Calculated properties

Ga2 In2 S1 Se3 in R3m, #160
functional: MACE-MPA-0 (machine-learned potential)
remark: doubtful: it includes the strain energy of another functional's geometry
formation energy: -0.52 eV per atom

Al1 Bi1 O6 Sr2 in I4/m, #87
functional: RPA@r²SCAN
remark: doubtful: it includes the strain energy of another functional's geometry
formation energy: -2.52 eV per atom

Ga1 Hg1 Ir1 Rh1 in F4̄3m, #216
functional: MS2
remark: doubtful: it includes the strain energy of another functional's geometry
formation energy: -0.08 eV per atom

CaPd2Pt2Ag in Imm2
functional: MS-B86bl
remark: doubtful: it includes the strain energy of another functional's geometry
formation energy: -0.43 eV per atom

TaRh in P4/mmm
functional: PET-OMAD-S (machine-learned potential)
formation energy: -0.48 eV per atom

Ag1 Cd1 K1 Se2 in P2/c, #13
functional: DFT (r2SCAN)
formation energy: -0.79 eV per atom

P2 Sc1 Zr1 in P4/mmm, #123
functional: RPA@r²SCAN
formation energy: -1.55 eV per atom

As1 Cs1 Ga1 H1 in P3m1, #156
functional: RPA@r²SCAN
formation energy: -0.46 eV per atom

Cd1 Mg4 O6 Zn1 in P3̄m1, #164
functional: DFT (LDA)
formation energy: -2.48 eV per atom

ordered Sn₂.₅Si₀.₅Pb₂ in R3m, #160
functional: DFT-PBEsol
formation energy: 0.20 eV per atom

Ag1 Al1 O3 S1 Zn2 in Cm, #8
functional: DFT (LDA)
formation energy: -1.56 eV per atom

TiSn3SSe7 in P3m1
functional: DFT (LDA)
formation energy: -0.54 eV per atom

rhombohedral iron(III) fluoride in R3̄c, #167
functional: DFT-PBEsol
remark: not the ground state
formation energy: -2.08 eV per atom
lab value: formation enthalpy = -1042 kJ/mol (trigonal)

IrPdSi in F-43m
functional: SOGGA
formation energy: -0.63 eV per atom

NbVW in Imma
functional: PET-MAD-S 1.6 (machine-learned potential)
formation energy: -0.03 eV per atom

B4 Ta1 W3 in Pmm2, #25
functional: optB88-vdW
remark: doubtful: it includes the strain energy of another functional's geometry
formation energy: -0.41 eV per atom

PtAsO2F6 in Cmmm
functional: HSE06+D3(BJ)
formation energy: -0.97 eV per atom

ordered AlP₀.₂As₀.₈ in I4̄m2, #119
functional: r²SCAN+D3(BJ)
formation energy: -0.62 eV per atom

Ag1 Al1 Au5 in P4/mmm, #123
functional: PET-OMAD-S (machine-learned potential)
formation energy: -0.16 eV per atom

barium cuprate in Cmcm, #63
functional: mBEEF
remark: doubtful: it includes the strain energy of another functional's geometry
formation energy: -1.89 eV per atom

Cd7 Se5 Te2 in R3m, #160
functional: r²SCAN+D4
remark: doubtful: it includes the strain energy of another functional's geometry
formation energy: -0.67 eV per atom

ordered ZnS₀.₂₅Te₀.₇₅ in I4̄2m, #121
functional: hybrid DFT (HSE06)
formation energy: -0.68 eV per atom

ordered ZrTe₀.₂₅Se₀.₇₅ in I4mm, #107
functional: DFT (r2SCAN)
formation energy: -1.29 eV per atom

Ti3MoN2 in Imm2
functional: DFT (r2SCAN)
formation energy: -1.18 eV per atom